Calculated properties

With ωB97X-D3(BJ), we obtain for gaseous S3⁻ (doublet, anion of: trisulfur) a d(S–S) of 1.973 Å and a S-S-S angle of 114 degrees.